Simulation summary

crystal  space group  case  functional  remark  result  experiment
amorphous indium gallium oxide with an atomic In:Ga ratio of 3:1  -  random atom, defect-free  r2SCAN ΔSCF  not checked against measurements; a learned potential made the glass  O 1s BE shift vs. the defect-free film's O mean (average of 32 sites) 0.12 eV; E_b(O 1s, lowest of 32 sites) − E_b(O 1s, defect-free film mean) -0.73 eV; shift in O 1s core-electron binding energy (ΔCEBE) from the O average of the film without defects, maximum of 32 sites 0.95 eV; dispersion (1 s.d.) of oxygen 1s core-level shifts among 32 sites 0.37 eV; mean O 1s binding-energy shift of the 8 sites coordinated by 2 In and 1 Ga, referenced to the mean for O in the defect-free film 0.26 eV; mean O 1s core-level binding-energy shift over the 6 sites bonded to 3 In (relative to the O mean in the defect-free film) -0.29 eV  -
hydrogen-terminated Si(001)-2×1 surface, in-plane strain −1.5% (positive = tensile)  -  reaction Si2H6(g) + H* → SiH3* + SiH4(g) (exchange with a surface group; the molecule's Si atom gives one of its own H atoms to the leaving group, and takes the surface's) at a surface Si atom, 2.29 nm² cell  transition-state theory on ωB97M-V//r2SCAN+rVV10 with a CCSD(T) cluster correction  not checked against measurements  log10[k(800 °C)/s⁻¹], starting from the adsorbed state 3.4; log10[k(1000 °C)/s⁻¹], starting from the adsorbed state 4.8  -
AlIr  #221  free-standing 1.56 nm diameter [111] nanowire, 74 atoms per repeat, as Al37Ir37  PBEsol on rescaled r2SCAN geometries  this method missed its lab check on elements' work functions  work function Φ 5.06 eV  -
the aqueous cleavage of the Ga-N bond of Ga(OH)2(H2O)-NHGa(OH)2(H2O) (a cluster model of GaN) by HCl  -  3 further explicit waters, etchant at 1 mol/L, its parts already together, a path on which the metal first binds the new group  ωB97M-V/SMD//B3LYP-D4  this method missed its lab check; includes the metal's uptake of water; the metal may hold too few waters; forms with a further bridge, which can be much lower, were left out  electronic energy of the reactant complex relative to the isolated reactants -92.9 kJ/mol; reaction intermediate electronic energy (bond not yet cleaved, incoming non-water group coordinated to the metal, zero at infinitely separated reactants) -119.1 kJ/mol; electronic energy of the second transition state (Ga–N bond breaking) with respect to the isolated reactants -59.4 kJ/mol; electronic energy of the post-reaction complex with respect to the separated reactants -131.3 kJ/mol  -
pristine RuAl (110) facet  -  surface Al atom (bonded to 6 Ru and 4 Al, and to C of the adsorbate; level with the adsorbate-free surface's top heavy atom) beside reacted ZnMe2 (split into CH3Zn (on Ru) and CH3 (on Al and Ru)), coverage 1.00 per nm²  RPBE ΔSCF on r2SCAN+rVV10 geometries  its lab check passed, but had no case like this; other products may be lower  XPS chemical shift of Al 2p3/2 from the substrate component 0.66 eV  -
face-centered cubic elemental rhodium  -  -  r2SCAN+SOC  not checked against measurements  e-ph coupling constant 0.412; transport electron-phonon coupling constant λ_tr 0.441; Allen-Dynes logarithmic average phonon frequency 21.2 meV  electron–phonon coupling constant = 0.27 (empirical, from tunnelling, Tc and specific heat)
5-atom iridium nucleus on the clean GaN(10-10) surface  -  unreacted with the surface  r2SCAN+rVV10  this method missed its lab check; a larger cell may hold a lower, longer shape  energy of the heaped or upright form less the flat-lying form 0.15 eV  -
reaction 2 TaBr5(g) + 13/2 [AlH(CH3)2]2(g) → Ta2Al(s) + 5 Al(CH3)3(g) + 4 Al(CH3)2Br(g) + 3 Al(CH3)Br2(g) + 13/2 H2(g)  -  -  CCSD(T) with measured sublimation enthalpies and rev-vdW-DF2's formation energy of the solid  -  298 K reaction enthalpy -1.32 eV  -